Calculations on the elementary step SiCl4* → SiCl3* + Cl* on NiSi(111) (Ni/Si termination, Si precoverage 2.6 nm⁻²) (slab cell with a surface area of 1.16 nm²) with harmonic transition-state theory on optB88-vdW//rev-vdW-DF2 (remark: the same calculation in rev-vdW-DF2 missed its lab check on clean surfaces' barriers; may be too fast, as any rise to the separated fragments isn't counted) yield a log10 of the forward rate constant in s⁻¹ (200 °C) of 5.5, a log10 of the forward rate constant in s⁻¹ (300 °C) of 6.7, a log10 of the forward rate constant in s⁻¹ (400 °C) of 7.5 and a log10 of the reaction probability per collision from the gas (300 °C) of -4.7. With DFT (PBEsol), we obtain for interstitial Br diffusion in m-HfO2 (path: the lowest for long-range travel within one plane, charge +1) (remark: not checked against measurements) a migration barrier of 1.75 eV. With DFT (r2SCAN), we obtain for an added carbon atom in amorphous WSi2 (mean of the supercells, without zero-point correction) (remark: not checked against measurements; a cell of the glass isn't fully settled; for H in metallic glasses such barriers are mostly above the measured ones; a learned potential made the glass) an activation energy of permeation (per atom, from diamond) of 2.49 eV and an activation energy of diffusion of 2.12 eV. With r2SCAN+rVV10, we obtain for the reaction O-H* + Ru(EtCp)(NC4H4) → O-Ru(EtCp)* + pyrrole (Ru(EtCp)(NC4H4) = (ethylcyclopentadienyl)(pyrrolyl)ruthenium) on methylated a-SiO2 slab modeling SiOCH, bearing 2.8 Si-CH3 groups and 1.4 OH groups per nm² (in-plane cell area 1.45 nm²) (remark: one patch of a glass that a learned potential made; the slab may have a lower form) a Bader charge of the reacting O atom at the transition state of -1.56 e, a Bader charge of the reacting H atom at the transition state of 0.53 e, a Bader charge of the reacting Ru atom at the transition state of 0.77 e and a Bader charge of the reacting N atom at the transition state of -1.21 e. With DFT (r2SCAN), we obtain for an O atom (bonded to 2 In and 1 Zn; 3.88 Å from the defect) at an O vacancy holding one H (charge -1; as H on metal; the missing O was bonded to 1 In, 1 Ga and 2 Zn; nearest metals Ga at 1.7 Å, Zn at 2.1 Å, In at 2.5 Å, Zn at 2.9 Å and Zn at 3.5 Å) in amorphous oxide with a metal composition of In:Ga:Zn = 4:2:3 (remark: not checked against measurements; a learned potential made the glass; it may ionize in a larger cell; metals trap two of the electrons, and in HSE06 such forms are almost never as stable as charge +1; without the cell's charged background, about 0.2 eV higher per unit of positive charge; with the core hole its sign may differ) an initial-state O 1s binding-energy shift (relative to its element's mean in the defect-free film) of -0.30 eV and an initial-state O 1s binding-energy shift (relative to the same atom without the defect) of -0.01 eV. Calculations on a pseudomorphic Ru overlayer on Rh(100) with r2SCAN+rVV10 yield a biaxial misfit strain (positive if stretched) (against fcc (100) at the same volume per atom) of 0.5 %. Calculations on AlN(10-10), with one NH2 on each top Al and one H on each top N, after adsorbing 8.6 HCl per nm² (0.93 nm² slab cell) with r2SCAN+rVV10 yield a mean Bader charge (added H bonded to 1 N) of 0.47 e and a mean H-N bond length (added H bonded to 1 N) of 1.035 Å. Calculations on an O atom (bonded to 2 In and 2 Zn; 2.71 Å from the defect) at interstitial H (charge -1; as H on metal; nearest metals Zn at 1.6 Å, Zn at 2.0 Å, In at 2.7 Å, Ga at 2.8 Å and Zn at 3.1 Å) in amorphous InGaZnO4 (cooled at 270 K/ps) with HSE06 on r2SCAN geometries (remark: such values missed their lab check; a learned potential made the glass; usually not the lowest form at this charge; includes a lasting rearrangement of the glass) yield a quadrupole coupling C_Q of ¹⁷O of -3.94 MHz. Calculations on the reaction Mo(MeCp)(CO)2(NO) → Mo(MeCp)(CO)(NO)* + CO (Mo(MeCp)(CO)2(NO) = dicarbonyl(methylcyclopentadienyl)(nitrosyl)molybdenum) at a full inhibitor layer of acetylacetone (enol) (bound by Hacac + NH2* → C5H7O2* + NH3; 3.4 per nm²), less one molecule per cell, on amorphous Si3N4 with 4.3 NH2 and 4.3 NH per nm² (1.16 nm² cell) with ωB97M-V//r2SCAN+rVV10 (remark: not checked against measurements; an unconfirmed saddle; its edge-sharing tetrahedra may be unusually reactive; one patch of a glass that a learned potential made; the slab has a lower form) yield a transition-state energy (relative to the separated reactants) of 1.29 eV, an activation barrier (from the adsorbed state) of 2.22 eV and a shift of the transition-state energy by the inhibitor (inhibited less uninhibited surface, each at its best site) of 1.09 eV. Calculations on anatase TiO2 with 2 B for Ti and 1 O vacancy in 12 formula units (lowest arrangement found, stress-free, space group P1) with r2SCAN+rVV10 (remark: not checked against measurements) yield a mean bond length of B of 1.374 Å, an effective coordination number of B of 2.9, a mean bond length of Ti of 1.919 Å and an effective coordination number of Ti of 5.4. With PBE0-D3(BJ)//ωB97X-D3(BJ), we obtain for gaseous Sb(CF3)3 (name: tris(trifluoromethyl)antimony) (remark: not checked against measurements) a vertical ionization energy of 10.63 eV, an adiabatic ionization energy of 9.84 eV, a vertical electron affinity of 0.35 eV, an adiabatic electron affinity of 1.32 eV and an anion vertical detachment energy of 3.03 eV. Calculations on Cl on N's site in BN (F-43m) (charge +2) with hybrid DFT (HSE06) (remark: from a small supercell, whose images affect the defect strongly) yield a distance from Cl to B (the 4 nearest B) of 1.84 Å and a stretching force constant between Cl and B (the 4 nearest B) of 6.6 eV/Å². Calculations on O in place of one N atom in the top plane of the TiN(100) surface with r2SCAN+rVV10 on rescaled rev-vdW-DF2 geometries (remark: the same calculation in rev-vdW-DF2 missed its lab check on pure metals; reference state: run without spin, though it may be magnetic) yield a segregation energy (from the like site 4.3 Å deep, negative if this site is favored) of -0.51 eV. With r2SCAN+rVV10, we obtain for the etch step *La + *OH + HBr(g) → *La-Br + H2O(g) (HBr turning OH into H2O) on hydroxylated hexagonal La2O3(0001), with 10.0 OH per nm² (1.20 nm² cell) (remark: the saddle covers only a later part of the step; the saddle may be that of another motion; the surface has many forms, and lower ones may exist; the surface is metastable, as it has a lower form) a La-Br distance at the transition state (a bond that the reaction forms) of 4.21 Å, a O-H distance at the transition state (a bond that the reaction forms) of 0.97 Å, a Br-H distance at the transition state (a bond that the reaction breaks) of 2.59 Å, a O-La distance at the transition state (a bond that the reaction breaks, shorter of two) of 4.11 Å, a O-La distance at the transition state (a bond that the reaction breaks, longer of two) of 4.71 Å and a lower bound on the transition state's imaginary frequency of 30 cm-1. With ωB97X-D3(BJ), we obtain for the gas-phase reaction H2O + cyclo[OSiH2OSiH2OSiH2OSiH2] → HOSiH2OSiH2OSiH2OSiH2OH (second reactant: a molecular model of a siloxane ring of four Si; surface modeled: silica) a reaction entropy at 298 K and 1 bar of -128.1 J/(mol K) and a zero-point contribution to the reaction enthalpy of 8.9 kJ/mol. With scalar-relativistic r2SCAN, we obtain for a free pair of neutral nickel and yttrium atoms (lowest-energy spin-unrestricted solution found) a net number of unpaired spins (1.2 Å apart) of 1, a net number of unpaired spins (1.3 Å apart) of 1, a net number of unpaired spins (1.5 Å apart) of 1, a net number of unpaired spins (1.6 Å apart) of 1, a net number of unpaired spins (1.8 Å apart) of 1 and a net number of unpaired spins (2 Å apart) of 1. Calculations on the aqueous reaction H3PO4 + Sn(OH)3(OSi(OH)3) → Si(OH)3(OP(O)(OH)2) + Sn(OH)4 (1 M undissociated species in pure water, implicit solvent only) with ωB97M-V/SMD//B3LYP-D4 (remark: checked against only a few measurements) yield a Gibbs energy of reaction at 25 °C of 1.0 kJ/mol and an electronic energy of reaction of 9.2 kJ/mol. With hybrid DFT (HSE06), we obtain for a near-interfacial (V_O + NH) defect in a-SiO2/a-InGaZnO4 heterostructure model 2 (1.3 Å from interface 2 on the amorphous InGaZnO4 side) (remark: one site in one model; a lower structure may be missing; the passivant doesn't stay bonded at the defect; includes a wider rearrangement of the stack; an unsure charge correction; not checked against measurements) a binding energy (positive if bound) relative to a free NH radical (Fermi level at the VBM of amorphous InGaZnO4) of 4.39 eV and a binding energy (positive if bound) relative to a free NH radical (Fermi level at mid-gap of amorphous InGaZnO4) of 1.76 eV. With ωB97M-V/C-PCM//B3LYP-D4, we obtain for the reaction of H2O2 with Si(OSiH3)2F–OSiH3 (model compound for SiO2) in water that cleaves the Si–O linkage but not the reagent's O–O bond (extra explicit waters: 3, etchant: 1 M, mechanism: associative, path: alternative to the lowest found) (remark: this method missed its lab check) a Gibbs energy barrier at 25 °C (largest rise from the reactants or any minimum reached first) of 85.1 kJ/mol. Calculations on the etch step (*Si)(*SiH)2SiCl + HCl(g) → (*SiH)2SiCl2 + *SiH (HCl breaking the Si-Si back bond) on Si(110):H (1 H per top Si) (A_cell = 1.25 nm²) with transition-state theory on RPBE//r2SCAN+rVV10 (remark: r2SCAN+rVV10 missed its lab check on barriers) yield a log10 of the rate of crossing the barrier in s⁻¹ (from the gas at 1 Torr, per free site, 25 °C) of -37.7, a log10 of the rate of crossing the barrier in s⁻¹ (from the gas at 1 Torr, per free site, 250 °C) of -19.9 and a log10 of the rate of crossing the barrier in s⁻¹ (from the gas at 1 Torr, per free site, 600 °C) of -10.4. With harmonic transition-state theory on optB88-vdW//rev-vdW-DF2, we obtain for the reaction cyclo[C(CH3)N(CH3)SiN(CH3)]* → SiN(C(CH3)(NCH3))(CH3)* on Ir(111) (remark: the same calculation in rev-vdW-DF2 missed its lab check on barriers) a log10 of the forward rate constant in s⁻¹ (200 °C) of 6.9, a log10 of the forward rate constant in s⁻¹ (300 °C) of 8.0, a log10 of the forward rate constant in s⁻¹ (400 °C) of 8.7 and a log10 of the backward rate constant in s⁻¹ (300 °C) of 5.8. Calculations on the gas-phase dissociation SeHMe⁺ → SeH + CH3⁺ with ωB97M-V//ωB97X-D3(BJ) (remark: not checked against measurements) yield a dissociation energy at 0 K of 3.47 eV. With LAK on r2SCAN geometries, we obtain for an O atom (bonded to 3 In; 3.62 Å from the defect) at an O vacancy (charge 0; the missing O was bonded to 3 In; nearest metals In at 1.7 Å, In at 2.1 Å, In at 2.3 Å, In at 3.3 Å and In at 4.0 Å) in glassy In2O3 (remark: such values missed their lab check; a learned potential made the glass; the structure isn't a minimum in HSE06; it may ionize in a larger cell) a quadrupole coupling C_Q of ¹⁷O of 3.73 MHz. With r2SCAN+rVV10, we obtain for the band of the O-H stretch of weakly hydrogen-bonded OH bonded to two Al (the higher in wavenumber of 2 such; 2 modes per cell) at the reacting site after the step O-H* + MoOCl4 → O-MoOCl3* + HCl on hydroxylated α-Al2O3(0001) surface with 15.3 bridging OH groups per nm² (1.4 nm² per periodic cell) (remark: not checked against measurements; the product may have lower forms) an infrared intensity (per cell, field normal to the surface) of 130 km/mol. With ωB97X-D3(BJ), we obtain for gaseous SiF3(OAc)⁺ (doublet, cation of: (acetato)trifluorosilane) a Si-F distance (center to ligand) of 1.553 Å, a shortest Si-O distance (center to ligand) of 1.721 Å, a longest Si-O distance (center to ligand) of 3.081 Å, a smallest F-Si-F angle of 112 degrees, a largest F-Si-F angle of 115 degrees and a smallest F-Si-O angle of 80 degrees. With RPBE, we obtain for a threefold-coordinated As atom (two Ga neighbors, one Al neighbor, one dangling bond) near the Al2O3/As-terminated GaAs(001) interface (1.0 Å into the GaAs from interface 2, the lower As-terminated (001) face of GaAs against Al2O3, total charge 0, reaction: As-H → bare As + H in a nearby bond) (remark: one path at one site in one model; the bonds that change differ from those named; not checked against measurements) a forward barrier of 1.56 eV. With RPBE + transition-state theory with r2SCAN vibrations, we obtain for substitutional Al on the Pt sublattice paired with a single Pt vacancy in PtAl2 (Fm-3m) (remark: the same calculation in r2SCAN missed its lab check on diffusion in compounds; a lower path may exist) a log10 of the defect's own diffusion coefficient in cm²/s at 300 °C of -20.8. With RPBE//rev-vdW-DF2, we obtain for PH3* → PH2* + H* on Ru(0001) (remark: the saddle is mainly another motion than the bond's breaking) an activation barrier from the adsorbed reactant of 0.10 eV and an energy of the transition state relative to the gas-phase reactant of -0.96 eV. Calculations on the gas-phase reaction Ni(Me-amd)2 → Ni(CH3NC(CH3)NCH2) + HMe-amd (HMe-amd: N,N'-dimethylacetamidine, Me-amd: N,N'-dimethylacetamidinate) with optB88-vdW//PBE0-D3(BJ) (remark: not checked against measurements; a ground state's spin is unsure) yield a reaction enthalpy at 298 K of 247.8 kJ/mol. With optB88-vdW//rev-vdW-DF2, we obtain for the HCOOH* + I* → HCOO* + HI* step on the (111) surface of Cu (remark: the same calculation in rev-vdW-DF2 missed its lab check; the top lies below the separated reactants or products) an activation barrier from the separately adsorbed reactants of 1.02 eV. With r2SCAN ΔSCF on r2SCAN+rVV10 geometries, we obtain for a surface W atom (bonded to 10 W, and to N of the adsorbate; level with the adsorbate-free surface's top heavy atom; one of 4 alike) beside adsorbed atomic N on bare W(110) slab (adsorbed at an areal density of 0.88/nm²) (remark: its lab check passed, but had no case like this) a core-level W 4f7/2 binding energy (from the Fermi level, calibrated to one measured line) of 31.41 eV, a core-level W 4f7/2 binding-energy shift (relative to the substrate's own line) of 0.02 eV, an initial-state part of the W 4f7/2 shift (relative to the substrate's own line) of 0.08 eV and a final-state (screening) part of the W 4f7/2 shift (relative to the substrate's own line) of -0.06 eV. Calculations on wurtzite AlN with Ge on 18.8% of the cation sites and compensating vacancies on 6.25% of the cation sites (stress-free, one quasi-random Al36Ge9N48 cell) with DFT (LDA) (remark: not checked against measurements) yield a lattice constant a of 3.099 Å and a lattice constant c of 4.973 Å.